According to PBEsol on HSE06 geometries, the (Mg_B + C_N) complex in h-boron nitride (at the measured lattice, charge +1, spin 1/2, about Cs symmetry, nucleus: B with 3 N at 1.44 Å, 1.44 Å from the atom with the most spin, mean of 2 alike) has an isotropic ¹¹B hyperfine coupling constant of -5.26 MHz, a ¹¹B anisotropic hyperfine constant b (A∥ = a + 2b) of 3.72 MHz, an e²qQ/h for ¹¹B of 3.44 MHz and an integrated spin magnetization in the atom's Voronoi volume of 0.010 electrons.